Calculated properties

| Compound | Space group | System | Functional | Workfunction [eV] |
|---|---|---|---|---|
| tetragonal Cu4 Sc1 Ti1 | P4/mmm | (100) surface, top layer ScCu$_{2}$, then TiCu$_{2}$ | r2SCAN meta-GGA | 3.69 |
| tetragonal Co2 Si2 Zr1 | I4/mmm | (001) surface, top layer Zr, then Si | r2SCAN meta-GGA | 2.87 |
| monoclinic S5 Sc5 Si1 | C2/m | (001) surface, top layer S, then ScS | r2SCAN meta-GGA | 5.63 |
| tetragonal Al4 Au1 Cu1 | P4/mmm | (001) surface, top layer 2 Al, then Cu | r2SCAN meta-GGA | 4.27 |
| monoclinic Te8 Zr5 | C2/m | (20$\bar{1}$) surface, top layer 4 Te, then Zr | r²SCAN+rVV10 | 4.85 |
| orthorhombic Ir4 Ta3 W1 | Pmmm | (001) surface, top layer TaIr, then WIr | r2SCAN meta-GGA | 4.74 |
| orthorhombic Ni4 Si4 U3 | Immm | (001) surface, top layer Ni, then Si | r2SCAN meta-GGA | 4.27 |
| orthorhombic Ga1 Ge2 Mg6 | Immm | (001) surface, top layer Mg$_{2}$Ge, then Mg$_{2}$Ga | r2SCAN meta-GGA | 4.08 |